Computed values

With r²SCAN, we obtain for Cu2B2STe3 [No. 5] (remark: doubtful) a mean electronic relative permittivity of 10.57 and a long-wavelength refractive index (mean over directions) of 3.252.
Calculations on CdHfO3 [Cmcm] with r²SCAN yield a mean electronic relative permittivity of 4.717 and a long-wavelength refractive index (mean over directions) of 2.172.
With r²SCAN, we obtain for BaSrPb4Te6 [C2/m] (-3.6% uniaxial strain along [010]) a mean electronic relative permittivity of 12.92 and a long-wavelength refractive index (mean over directions) of 3.595.
Calculations on ZrRb2Cl6 [No. 148] with PBEsol yield a mean electronic relative permittivity of 3.063, a long-wavelength refractive index (mean over directions) of 1.750 and a birefringence (extraordinary less ordinary index) of 0.000.
With r²SCAN, we obtain for InAgTe2 [No. 121] a mean electronic relative permittivity of 7.684 and a long-wavelength refractive index (mean over directions) of 2.772. As measured, InAgTe2 (I-42d) has an electronic permittivity of 6.48 (300 K, E perpendicular to [111]). As measured, InAgTe2 (chalcopyrite, I-42d) has a refractive index of 3.4.
Calculations on SnCd2SiN4 [No. 82] with LDA (remark: doubtful) yield a mean electronic relative permittivity of 6.955 and a long-wavelength refractive index (mean over directions) of 2.637.
Calculations on AlSiO3 [No. 162] with r²SCAN yield a mean electronic relative permittivity of 3.039, a long-wavelength refractive index (mean over directions) of 1.743 and a birefringence (extraordinary less ordinary index) of -0.032.
With r²SCAN, we obtain for CdMg2O3 [No. 71] a mean electronic relative permittivity of 3.782 and a long-wavelength refractive index (mean over directions) of 1.945.